Simulation summary

| formula | case | functional | remark | result |
|---|---|---|---|---|
| amorphous Si3N4 with 4.3 NH2 and 4.3 NH per nm² | (cyclopentadienyl)tris(dimethylamido)hafnium adsorbed on a full inhibitor layer of butyltrihydroxysilane (bound by Si(nBu)(OH)3 + NH2* → SiC4H11O3* + NH3; 3.4 per nm²), less one molecule per cell,, 1.16 nm² cell | transition-state theory on r2SCAN+rVV10 | not checked against measurements; one patch of a glass that a learned potential made; the reference layer relaxed to a lower form; the slab has a lower form; with estimated vibrations | activation energy for molecular desorption from the Arrhenius equation at 250 °C 1.02 eV; log₁₀ of the Arrhenius prefactor for desorption of the intact molecule, in s⁻¹, at 250 °C 19.1; 150 °C rate constant for desorption as the intact molecule, as log10(k/s⁻¹) 7.0; 250 °C rate constant for desorption as the intact molecule, as log10(k/s⁻¹) 9.3; 350 °C rate constant for desorption as the intact molecule, as log10(k/s⁻¹) 10.9 |
| clean (0001) surface of ruthenium | Hf(NO3)4 adsorbed on a full inhibitor layer of aniline (bound by aniline → C6H6N* + ½ H2; 1.9 per nm²), 1.57 nm² supercell | transition-state theory on r2SCAN+rVV10 | not checked against measurements; with estimated vibrations | activation energy for molecular desorption from the Arrhenius equation at 250 °C 3.63 eV; log₁₀ of the Arrhenius prefactor for desorption of the intact molecule, in s⁻¹, at 250 °C 18.8; 150 °C rate constant for desorption as the intact molecule, as log10(k/s⁻¹) -24.5; 250 °C rate constant for desorption as the intact molecule, as log10(k/s⁻¹) -16.2; 350 °C rate constant for desorption as the intact molecule, as log10(k/s⁻¹) -10.6 |
| clean (110) surface of tungsten | HfCl4 adsorbed on a full inhibitor layer of dichlorodimethylsilane (bound by SiMe2Cl2 → SiC2H6* + 2 Cl*; 2.0 per nm²), less one molecule per cell,, 1.48 nm² supercell | transition-state theory on optB88-vdW//r2SCAN+rVV10 | not checked against measurements; the inhibitors move aside, over an unknown barrier; with estimated vibrations | activation energy for molecular desorption from the Arrhenius equation at 250 °C 2.63 eV; 150 °C rate constant for desorption as the intact molecule, as log10(k/s⁻¹) -13.0; 250 °C rate constant for desorption as the intact molecule, as log10(k/s⁻¹) -7.0; 350 °C rate constant for desorption as the intact molecule, as log10(k/s⁻¹) -3.0 |
| SiOCH, modeled as methylated amorphous SiO₂ with 2.8 Si-CH₃ and 1.4 OH per nm² | butylphosphonic acid adsorbed, 1.45 nm² supercell | transition-state theory on optB88-vdW//r2SCAN+rVV10 | not checked against measurements; one patch of a glass that a learned potential made; the slab may have a lower form | activation energy for molecular desorption from the Arrhenius equation at 250 °C 1.33 eV; 150 °C rate constant for desorption as the intact molecule, as log10(k/s⁻¹) 3.6; 250 °C rate constant for desorption as the intact molecule, as log10(k/s⁻¹) 6.6; 350 °C rate constant for desorption as the intact molecule, as log10(k/s⁻¹) 8.7; 450 °C rate constant for desorption as the intact molecule, as log10(k/s⁻¹) 10.1 |
| amorphous WO3 with 4.1 OH per nm² (a model of tungsten's native oxide) | bis(ethylcyclopentadienyl)ruthenium adsorbed, 1.46 nm² cell | transition-state theory on HSE06-D3(BJ)//r2SCAN+rVV10 | not checked against measurements; one patch of a glass that a learned potential made | activation energy for molecular desorption from the Arrhenius equation at 250 °C 1.13 eV; 150 °C rate constant for desorption as the intact molecule, as log10(k/s⁻¹) 4.4; 250 °C rate constant for desorption as the intact molecule, as log10(k/s⁻¹) 7.0; 350 °C rate constant for desorption as the intact molecule, as log10(k/s⁻¹) 8.7; 450 °C rate constant for desorption as the intact molecule, as log10(k/s⁻¹) 9.9 |
| a-HfO₂ with a surface OH coverage of 6.7 per nm² | tetrakis(dimethylamido)hafnium adsorbed on a full inhibitor layer of benzenethiol (bound by PhSH + OH* → C6H5S* + H2O; 4.2 per nm²), 1.19 nm² supercell | transition-state theory on HSE06-D3(BJ)//r2SCAN+rVV10 | not checked against measurements; one patch of a glass that a learned potential made; with estimated vibrations | activation energy for molecular desorption from the Arrhenius equation at 250 °C 0.71 eV; 150 °C rate constant for desorption as the intact molecule, as log10(k/s⁻¹) 10.6; 250 °C rate constant for desorption as the intact molecule, as log10(k/s⁻¹) 12.2 |
| clean (111) surface of copper | HfCl4 adsorbed on a full inhibitor layer of 1-octanethiol (bound by OctSH → C8H17S* + ½ H2; 6.1 per nm²), less one molecule per cell,, 1.48 nm² supercell | transition-state theory on rev-vdW-DF2//r2SCAN+rVV10 | not checked against measurements; with estimated vibrations | activation energy for molecular desorption from the Arrhenius equation at 250 °C 0.39 eV; 150 °C rate constant for desorption as the intact molecule, as log10(k/s⁻¹) 11.8; 250 °C rate constant for desorption as the intact molecule, as log10(k/s⁻¹) 12.7 |
| a-Al₂O₃ with a surface OH coverage of 7.2 per nm² | SnCl4 adsorbed, 1.11 nm² supercell | transition-state theory on HSE06-D3(BJ)//r2SCAN+rVV10 | not checked against measurements; one patch of a glass that a learned potential made; the slab has a lower form | activation energy for molecular desorption from the Arrhenius equation at 250 °C 1.53 eV; 150 °C rate constant for desorption as the intact molecule, as log10(k/s⁻¹) -0.5; 250 °C rate constant for desorption as the intact molecule, as log10(k/s⁻¹) 3.0; 350 °C rate constant for desorption as the intact molecule, as log10(k/s⁻¹) 5.3; 450 °C rate constant for desorption as the intact molecule, as log10(k/s⁻¹) 7.0 |
| clean (0001) surface of cobalt | (dimethylamino)trimethylsilane adsorbed, 0.84 nm² supercell | transition-state theory on optB88-vdW//r2SCAN+rVV10 | not checked against measurements | activation energy for molecular desorption from the Arrhenius equation at 250 °C 0.90 eV; 150 °C rate constant for desorption as the intact molecule, as log10(k/s⁻¹) 7.7; 250 °C rate constant for desorption as the intact molecule, as log10(k/s⁻¹) 9.8; 350 °C rate constant for desorption as the intact molecule, as log10(k/s⁻¹) 11.1; 450 °C rate constant for desorption as the intact molecule, as log10(k/s⁻¹) 12.1 |
| monoclinic ZrO₂(1̄11), hydroxylated (4.5 bridging OH per nm²) | tricarbonyl(1,3-cyclohexadiene)ruthenium adsorbed, 1.33 nm² supercell | transition-state theory on optB88-vdW//r2SCAN+rVV10 | not checked against measurements | activation energy for molecular desorption from the Arrhenius equation at 250 °C 0.78 eV; 150 °C rate constant for desorption as the intact molecule, as log10(k/s⁻¹) 8.9; 250 °C rate constant for desorption as the intact molecule, as log10(k/s⁻¹) 10.7; 350 °C rate constant for desorption as the intact molecule, as log10(k/s⁻¹) 11.9; 450 °C rate constant for desorption as the intact molecule, as log10(k/s⁻¹) 12.8 |
| clean TiN(100) surface | bis(cyclopentadienyl)ruthenium adsorbed on a full inhibitor layer of trimethoxy(propyl)silane (bound by Si(nPr)(OMe)3 → SiC5H13O2* + CH3O*; 1.7 per nm²), less one molecule per cell,, 1.78 nm² supercell | transition-state theory on r2SCAN+rVV10 | not checked against measurements; with estimated vibrations | activation energy for molecular desorption from the Arrhenius equation at 250 °C 0.83 eV; log₁₀ of the Arrhenius prefactor for desorption of the intact molecule, in s⁻¹, at 250 °C 16.3; 150 °C rate constant for desorption as the intact molecule, as log10(k/s⁻¹) 6.4; 250 °C rate constant for desorption as the intact molecule, as log10(k/s⁻¹) 8.3; 350 °C rate constant for desorption as the intact molecule, as log10(k/s⁻¹) 9.6 |
| H-capped silicon (100)-(2×1) surface, one H on each atom of the dimers | HfCl4 adsorbed on a full inhibitor layer of butylphosphonic acid (bound by BuPO3H2 + H* → PC4H10O3* + H2; 5.1 per nm²), 1.18 nm² supercell | transition-state theory on optB88-vdW//r2SCAN+rVV10 | not checked against measurements; with estimated vibrations | activation energy for molecular desorption from the Arrhenius equation at 250 °C 0.56 eV; 150 °C rate constant for desorption as the intact molecule, as log10(k/s⁻¹) 9.7; 250 °C rate constant for desorption as the intact molecule, as log10(k/s⁻¹) 11.0; 350 °C rate constant for desorption as the intact molecule, as log10(k/s⁻¹) 11.9 |